{"compound": "TbN", "space_group": "Fm-3m", "method": "DFT (PBEsol)", "net magnetization [μB per atom]": 3.04, "lab value": "saturation moment per atom = 3.15 μB (0 K)"}
{"compound": "HfO2", "space_group": "Pca21", "system": "+1% biaxial strain parallel to (001)", "method": "DFT (PBEsol)", "static εr": 22.4, "lab value": "HfO2 (orthorhombic ferroelectric, Pca21): static permittivity = 30 (approximate value, polycrystalline film)"}